Computed values

W(110)-supported Mo6 cluster, unreacted with the surface; r2SCAN+rVV10 (remark: this method missed its lab check; the program warned about an electronic state); energy of the heaped or upright form less the flat-lying form: 2.05 eV
the reaction Al(dmap)I2* → AlI2* + dmap* on Al/Ni-terminated NiAl(110), dmap: 1-dimethylamino-2-propoxide; rev-vdW-DF2 (remark: this method puts whole depositions too far uphill; a bond is so stretched that an adsorbate may be little more than its pieces); ΔEr (each adsorbed species calculated separately): 0.50 eV
vacancy on the S site of free-standing puckered single-layer SnS; r2SCAN+rVV10 (remark: an unsure charge correction; such values missed their lab check); trap level Et − Ev (+1/+2): 0.42 eV; trap depth Ec − Et (+1/+2): 1.45 eV; ε(+2/+1) vs. vacuum: -4.54 eV; trap level Et − Ev (−2/−1): 1.76 eV; trap depth Ec − Et (−2/−1): 0.11 eV; ε(-1/-2) vs. vacuum: -3.19 eV
baddeleyite-type HfO2, oxygen vacancy next to titanium at the hafnium position, charge 0, spin 1, on the O site with 3 Hf at a mean 2.08 Å, about C1 symmetry, nucleus: Hf with 6 O at 2.03 to 2.16 Å, 4.08 Å from the atom with the most spin; DD-PBE0 on HSE06 geometries; atomic spin population (Voronoi partitioning): 0.145 electrons
amorphous 2:1:2 indium-gallium-zinc oxide, O atom (bonded to 1 In and 3 Zn at 1.91 to 2.15 Å), undefected host, quenched structure no. 3; r2SCAN with semicore states (remark: such values missed their lab check; a learned potential made the glass; the sign means little, as η is near 1); ¹⁷O quadrupolar coupling constant C_Q: 2.49 MHz
single gas-phase pair of neutral Ni and Ru atoms, lowest-energy state found, zero impact parameter, as a function of c.m. collision energy; scalar-relativistic MP2 (remark: not checked against measurements); r_min at 1000 eV: 0.604 Å; r_min at 3000 eV: 0.4295 Å
anatase phase of TiO2, (001) film clamped to the lattice of SrVO3, space group I41/amd, the ideal anatase cell's axes a ≤ b; PBEsol (remark: the same calculation in r2SCAN+rVV10 missed its lab check; r2SCAN+rVV10 missed a lab check of how strain shifts anatase's soft mode); wavenumber of the soft transverse optical phonon polarised along a: 197 cm^-1; soft TO mode frequency for E ∥ b: 197 cm^-1; soft TO mode frequency for E ∥ c: 335 cm^-1; soft-mode dielectric strength normalised to the sum over all polar phonons (E ∥ a): 0.91; soft-mode fraction of the ionic dielectric constant along b: 0.91; soft-mode share of the c-axis lattice permittivity: 1
Ruddlesden-Popper phase Ca3Hf2O7, (001) film at -2% biaxial strain, space group Cmc21, the ideal Ruddlesden-Popper cell's axes a ≤ b, single domain at 0 K and fixed strain; LDA (remark: not checked against measurements); smallest principal value of the zero-frequency dielectric tensor: 21.8; intermediate principal value of the static permittivity tensor: 23.0; maximum principal static relative permittivity: 26.3
antipolar Pbca Hf0.5Zr0.5O2 (001) slab in vacuum (8 cation layers), clean slab, Hf and Zr on alternating planes, indexed to a 10.0 × 5.2 × 5.1 Å bulk cell; r2SCAN+rVV10 (remark: the same calculation in HSE06 missed its lab check; the k-mesh can miss a band edge); mean bulk-based ionization potential (IP) of the top and bottom surfaces: 7.33 eV
oxygen vacancy near the a-Al2O3/a-InGaZn4O7 interface, 2.2 Å into the amorphous InGaZn4O7 from interface 1, total charge +1, reaction: H in the O vacancy → the vacancy + H on a nearby anion; HSE06 + transition-state theory with a kT/h prefactor (remark: one path at one site in one model; not checked against measurements); lg(kf/s⁻¹), ZPE-corrected, at 125 °C: -6.4; lg(kf/s⁻¹), ZPE-corrected, at 400 °C: 1.7; common logarithm of the zero-point-corrected back-reaction rate in s⁻¹ at 125 °C: -5.0; common logarithm of the zero-point-corrected back-reaction rate in s⁻¹ at 400 °C: 2.5
amorphous 2:2:1 indium-gallium-zinc oxide, O atom (bonded to 3 In and 1 Zn at 2.09 to 2.26 Å), undefected host, quenched structure no. 4; LAK on r2SCAN geometries (remark: such values missed their lab check; a learned potential made the glass; the sign means little, as η is near 1); ¹⁷O quadrupolar coupling constant C_Q: -1.71 MHz
N on O's site in amorphous In-Ga-Zn oxide (In:Ga:Zn = 5:1:3), at an O site originally bonded to Ga at 1.85 Å, Zn at 1.94 Å, Zn at 1.95 Å; HSE06 (relaxed in HSE06) (remark: a learned potential made the glass; not checked against measurements, and a related check on crystals missed; one site in one model); effective correlation energy U_eff: -0.03 eV